Computed values

r2SCAN+rVV10 run on hexagonal TiNiBa2O5 in P63/mmc, No. 194 finished: V/N = 16 Å³ per atom
r²SCAN run on HfS2 in P42/mnm finished: optical permittivity ε_opt = 9.40; vs experimental value: HfS2 (CdI2 type, P-3m1): electronic permittivity 5.3 (in the basal plane, 298 K, infrared reflectance)
optB86b-vdW run on KTlCuCl3 in Cmcm finished: calculated density = 4.48 g cm⁻³, energy relative to the most stable decomposition products = 5 meV per atom
r2SCAN+rVV10 run on Ba5H2O2I4 in Cmcm finished: net magnetization = 0.0 μB/atom
r²SCAN run on hexagonal Sn3Zr5O in P63/mcm, No. 193 finished: net magnetization = 0.0 μB/atom
r²SCAN run on ScZrGe in I4/mmm finished: net magnetization = 0.0 μB/atom
r²SCAN run on Y2HgH2 in I4/mmm finished: plasma energy ħω_p (r2SCAN) = 4.02 eV, line resistivity at 8 nm linewidth and 300 K (square cross-section, r2SCAN) = 33.4 μΩ·cm, phonon-limited resistivity at 77 K from the Ziman formula (r2SCAN) = 6.44 μΩ·cm, r2SCAN relative temperature coefficient of the electron-phonon resistivity, d(ln ρ)/dT, at 300 K = 0.354 % per K, Drude mean free time of electrons at 300 K from the r2SCAN functional = 10.0 fs, electrical resistivity anisotropy ratio (max/min) = 2.06
r²SCAN run on hexagonal Ta3KO5F6 in P-62m, No. 189 finished: calculated density = 5.47 g cm⁻³, cohesive energy per atom = 6.23 eV/atom
r²SCAN run on tetragonal ThB2C2 in I4/mcm, No. 140 finished: net magnetization = 0.0 μB/atom
HSE06 run on trigonal Na2Al2O7B2 in P-3m1, No. 164 finished: E_form = -2.6 eV/atom
r²SCAN run on tetragonal LaSbTe in P4/nmm, No. 129 finished: E_form = -1.5 eV/atom
r²SCAN run on tetragonal In3CdBa in I-4m2, No. 119 finished: integrated solar absorptance A_sol of an optically flat surface = 40 %, plasmonic quality factor −ε_1/ε_2 at 250 nm = 1.30, 250 nm reflectivity = 64 %, daylight transmittance at a film thickness of 10 nm = 19 %, 250 nm reflectivity contrast between light polarizations = 13 points, median-to-maximum ratio of the plasma frequencies along the three principal axes = 1
linear response in PBEsol run on orthorhombic Ga2Cu3Y in Cmmm, No. 65 finished: total EPC strength = 0.36
r2SCAN+rVV10 run on monoclinic HgCrO4 (mercuric chromate) in C2/c, No. 15 finished: calculated density = 6.49 g cm⁻³, cohesive energy per atom = 3.99 eV/atom; vs experimental value: HgCrO4 (monoclinic): density 6.06 g/cm³ (298 K)
r²SCAN run on Nd6Ti8O25 in C2/c finished: E_form = -3.5 eV/atom
DD-r2SCANH with spin-orbit coupling run on tetragonal RbF2 in I4/mmm, No. 139 finished: calculated VBM–CBM gap = 4.4 eV